Calculated properties

Formula; System; Functional; Remark; Result
amorphous In-Zn oxide (In:Zn = 2:1); "In atom (bonded to 5 O and 1 H; to 6 O without the defect; 1.87 Å from the defect) at an O vacancy holding one H (charge +1; as H on metal; the missing O was bonded to 3 In; nearest metals In at 1.7 Å, In at 2.0 Å, In at 3.3 Å, Zn at 3.5 Å and In at 3.6 Å)"; DFT (r2SCAN); "such values missed their lab check, which had only other elements; a learned potential made the glass; includes a lasting rearrangement of the glass"; "quadrupole coupling C_Q of ¹¹⁵In -66 MHz; field-gradient asymmetry η 0.62"
amorphous indium gallium oxide with an atomic In:Ga ratio of 2:1; "In atom (bonded to 5 O; 3.76 Å from the defect) at an O vacancy holding one H (charge +1; as H on metal; the missing O was bonded to 2 In and 1 Ga; nearest metals Ga at 2.0 Å, In at 2.1 Å, In at 2.2 Å, In at 3.4 Å and In at 3.6 Å)"; HSE06 on r²SCAN geometries; "such values missed their lab check, which had only other elements; a learned potential made the glass; includes a lasting rearrangement of the glass"; quadrupole coupling C_Q of ¹¹⁵In -172 MHz
a-InGaZnO (In:Ga:Zn = 3:2:1); "In atom (bonded to 6 O; 3.71 Å from the defect) at interstitial H (charge -1; as H on metal; nearest metals In at 1.8 Å, Ga at 1.9 Å, Ga at 2.3 Å, In at 2.6 Å and Ga at 3.7 Å)"; HSE06 on r²SCAN geometries; "such values missed their lab check, which had only other elements; a learned potential made the glass; usually not the lowest form at this charge; includes a lasting rearrangement of the glass; the sign means little, as η is near 1"; quadrupole coupling C_Q of ¹¹⁵In -238 MHz
amorphous indium zinc oxide with an atomic In:Zn ratio of 1:1; "In atom (bonded to 5 O; 2.56 Å from the defect) at interstitial H (charge +1; as a hydroxyl; nearest metals Zn at 2.5 Å, Zn at 2.5 Å, In at 2.6 Å, Zn at 2.9 Å and Zn at 2.9 Å)"; DFT (r2SCAN); "such values missed their lab check, which had only other elements; a learned potential made the glass; the sign means little, as η is near 1"; "quadrupole coupling C_Q of ¹¹⁵In -238 MHz; field-gradient asymmetry η 0.92"
amorphous InGaZnO4 of low density (5.53 g/cm³); "In atom (bonded to 6 O; 3.21 Å from the defect) at an O vacancy with one H 2.2 Å away (charge -1; as H on metal; the missing O was bonded to 2 In and 1 Ga; the metals nearest to the vacant site are In at 1.4 Å, In at 1.9 Å, Ga at 2.9 Å, Zn at 3.0 Å and Ga at 3.1 Å)"; LAK on r²SCAN geometries; "such values missed their lab check, which had only other elements; a learned potential made the glass; it may ionize in a larger cell; metals trap two of the electrons, and in HSE06 such forms are almost never as stable as charge +1"; quadrupole coupling C_Q of ¹¹⁵In 262 MHz
a-InGaZnO (In:Ga:Zn = 10:1:1); "In atom (bonded to 6 O; 3.83 Å from the defect) at interstitial H (charge -1; as H on metal; nearest metals In at 1.7 Å, Zn at 2.2 Å, Ga at 3.0 Å, In at 3.1 Å and In at 3.5 Å)"; DFT (r2SCAN); "such values missed their lab check, which had only other elements; a learned potential made the glass; usually not the lowest form at this charge; includes a lasting rearrangement of the glass"; "quadrupole coupling C_Q of ¹¹⁵In 247 MHz; field-gradient asymmetry η 0.54"
amorphous In₂O₃; "In atom (bonded to 6 O; 3.85 Å from the defect) at an O vacancy with one H 2.1 Å away (charge -1; as H on metal; the missing O was bonded to 3 In; the metals nearest to the vacant site are In at 1.6 Å, In at 1.8 Å, In at 2.1 Å, In at 3.6 Å and In at 3.8 Å)"; DFT (r2SCAN); "such values missed their lab check, which had only other elements; a learned potential made the glass; it may ionize in a larger cell; metals trap two of the electrons, and in HSE06 such forms are almost never as stable as charge +1"; "quadrupole coupling C_Q of ¹¹⁵In -138 MHz; field-gradient asymmetry η 0.65"
a-InGaZnO (In:Ga:Zn = 3:1:1); "In atom (with a share of the trapped electrons; neighbours O at 2.06, 2.20, 2.27 and 2.40 Å; nearest metal Zn at 2.57 Å; 1.93 Å from the defect) at an O vacancy (charge 0; the missing O was bonded to 2 In and 2 Zn; nearest metals Zn at 1.5 Å, In at 1.9 Å, In at 2.3 Å, Zn at 2.3 Å and Zn at 3.5 Å)"; LAK on r²SCAN geometries; "such values missed their lab check, which had only other elements; a learned potential made the glass; it may ionize in a larger cell"; "quadrupole coupling C_Q of ¹¹⁵In -390 MHz; field-gradient asymmetry η 0.66"
amorphous indium gallium oxide with an atomic In:Ga ratio of 1:2; "In atom (bonded to 6 O; 3.57 Å from the defect) at interstitial H (charge -1; as H on metal; nearest metals Ga at 1.6 Å, In at 1.9 Å, Ga at 2.9 Å, Ga at 3.3 Å and In at 3.6 Å)"; DFT (r2SCAN); "such values missed their lab check, which had only other elements; a learned potential made the glass; usually not the lowest form at this charge"; "quadrupole coupling C_Q of ¹¹⁵In -180 MHz; field-gradient asymmetry η 0.67"
amorphous indium gallium oxide with an atomic In:Ga ratio of 3:1; "In atom (bonded to 5 O and 1 H; to 5 O without the defect; 1.94 Å from the defect) at interstitial H (charge -1; as H on metal; nearest metals In at 1.8 Å, In at 1.9 Å, Ga at 2.8 Å, In at 3.1 Å and In at 3.4 Å)"; HSE06 on r²SCAN geometries; "such values missed their lab check, which had only other elements; a learned potential made the glass; usually not the lowest form at this charge"; quadrupole coupling C_Q of ¹¹⁵In 144 MHz
amorphous indium zinc oxide with an atomic In:Zn ratio of 5:1; In atom (bonded to 6 O at 2.10 to 2.37 Å), no defects, quench #6; r²SCAN with semicore states; "such values missed their lab check, which had only other elements; a learned potential made the glass"; quadrupole coupling C_Q of ¹¹⁵In 188 MHz
a-InGaZnO (In:Ga:Zn = 2:1:3); In atom (bonded to 6 O at 2.12 to 2.30 Å) (the higher in coupling of 2 such), no defects, quench #3; r²SCAN with semicore states; "such values missed their lab check, which had only other elements; a learned potential made the glass"; quadrupole coupling C_Q of ¹¹⁵In 229 MHz
a-InGaZnO (In:Ga:Zn = 4:1:1); "In atom (bonded to 5 O; to 6 O without the defect; 2.71 Å from the defect) at an O vacancy (charge 0; the missing O was bonded to 4 In; nearest metals In at 1.9 Å, In at 2.2 Å, In at 2.3 Å, In at 2.7 Å and In at 3.9 Å)"; HSE06 on r²SCAN geometries; "such values missed their lab check, which had only other elements; a learned potential made the glass"; quadrupole coupling C_Q of ¹¹⁵In -191 MHz